Simulation summary

Formula, Case, Theory, Remark, Result
*CH3OH → *CH3 + *OH on β-Mo2N(001) (Mo/N-terminated), -, rev-vdW-DF2, not checked against measurements, reaction energy (each species adsorbed separately) -1.01 eV
zinc oxide, "defect pair of Na replacing Zn and an O vacancy, charge +1, atom: Zn with 3 O at 1.88 to 1.89 Å, 2.5 Å from the defect", PBEsol ΔSCF on r2SCAN geometries, "such values missed their lab check, which had only other elements", core-level Zn 2p binding-energy shift (relative to the perfect crystal) 1.32 eV